Calculated properties

BLYP gives a two-dimensional structure of GaInSeTe (remark: doubtful) a conduction band minimum below the vacuum level of 4.19 eV.